Computed values

Formula & Space group & Method & Result \\
\hline
FrGaSe$_2$O$_8$ & C2/m & r2SCAN & mean Bader charge (Fr) 0.94 e; mean Bader charge (Ga) 2.12 e; mean Bader charge (Se) 3.01 e; mean Bader charge (O) -1.13 e \\
PuSrLiBr$_6$ & P$\bar{3}$1c & r²SCAN+U & energy above hull 19 meV/atom; density 4.54 g/cm³ \\
Sc$_5$Ge$_2$Bi$_2$ & Cmce & r2SCAN & mean Bader charge (Sc) 1.48 e; mean Bader charge (Ge) -2.05 e; mean Bader charge (Bi) -1.65 e \\
Pt$_2$PdIrBa$_8$ & Cmmm & r2SCAN & absorption of a small sphere in water (400 to 700 nm) 26 μm²/μm³; absorption of a small sphere in water (700 to 1350 nm) 7.6 μm²/μm³ \\
Zn$_3$RuCa$_2$ & R$\bar{3}$m & r2SCAN & reflectance (450 nm) 61 %; reflectance (550 nm) 58 %; reflectance (633 nm) 57 %; reflectance (650 nm) 57 % \\
BaCa$_2$As$_2$O$_8$ & R$\bar{3}$ & r2SCAN & gap slope with pressure 62.0 meV/GPa; calculated gap slope with log volume -5.46 eV; hydrostatic bulk modulus 88.1 GPa \\
CrSiF$_6$·4H$_2$O & P2$_1$/c & HSE06 & calculated band gap 4.6 eV \\
AgZrY$_2$ & P4/mmm & r2SCAN & permittivity at 633 nm (ε1) -6.5; permittivity at 633 nm (ε2) 19 \\
Re$_3$AmO$_{12}$ & P6$_3$/m & r2SCAN & formation energy -2.0 eV/atom \\
RbTlSiSe3 & C2/m & r²SCAN+rVV10 & energy above hull 0.0 meV/atom; cohesive energy 3.54 eV/atom; density 5.00 g/cm³; formation energy with spin-orbit coupling -0.834 eV/atom \\
CoNi4Ir2 & C2/m & r2SCAN & magnetic moment 0.9 μB/atom \\
NaAgN$_2$O$_6$ & C2/c & r2SCAN & mean Bader basin volume (Na) 8.6 Å³; mean Bader basin volume (Ag) 19.5 Å³; mean Bader basin volume (N) 5.9 Å³; mean Bader basin volume (O) 14.5 Å³ \\
Ta$_2$CrCa$_2$O$_8$ & P$\bar{1}$ & r²SCAN+U & energy above hull 135 meV/atom; density 6.25 g/cm³; formation energy with spin-orbit coupling -3.070 eV/atom \\
MgZn2TeO6 & C2/c & HSE06 & calculated least direct gap 3.91 eV; calculated band gap with spin-orbit coupling 3.85 eV; calculated least direct gap with spin-orbit coupling 3.91 eV \\
SbPO$_2$F$_6$ & P$\bar{1}$ & r²SCAN+SOC & valence spin splitting 0.00 meV; valence spin splitting coefficient α 0.00 eV Å; conduction spin splitting 0.00 meV; conduction spin splitting coefficient α 0.00 eV Å \\
Dy$_2$GeI$_2$ & P$\bar{3}$m1 & r²SCAN+rVV10 & formation energy -1.4 eV/atom \\
ScY$_3$ & Imm2 & r2SCAN & formation energy 0.0 eV/atom \\
LuAgRb$_2$Cl$_6$ & Fm$\bar{3}$m & r²SCAN+rVV10 & band centre from the valence band top (filled shells, Lu 4f) -3.54 eV; electrons per atom (filled shells, Cl 3p) 5.6; band centre from the valence band top (filled shells, Cl 3p) -2.44 eV \\
Zn$_3$PdTi$_2$ & Fmmm & r2SCAN & log moment slope with log volume 3.70; hydrostatic bulk modulus 119 GPa \\
AgCuAl2O4 & P-6m2 & HSE06 & calculated least direct gap 3.39 eV; calculated band gap with spin-orbit coupling 2.34 eV \\
Co$_2$HfP$_2$ & I4/mmm & r2SCAN & calculated band gap with spin-orbit coupling 0.00 eV \\
Ir$_3$BaSi$_2$ & P6/mmm & r2SCAN & field gradient Vzz (Ba) 18.7 ×10²¹ V/m²; field gradient's asymmetry (Ba) 0.00; quadrupole coupling size (Ba) 107 MHz; highest NQR line (Ba) 53.3 MHz; field gradient Vzz (Si) -2.08 ×10²¹ V/m²; field gradient's asymmetry (Si) 0.00 \\
NiMnAs & Pnma & r2SCAN & log moment slope with log volume 0.42; hydrostatic bulk modulus 122 GPa \\
Fe2Ge3 & Pcca & r2SCAN & gap slope with pressure 27.5 meV/GPa; calculated gap slope with log volume -2.98 eV; calculated least direct gap slope with log volume -2.67 eV; log moment slope with log volume 2.85; hydrostatic bulk modulus 108 GPa \\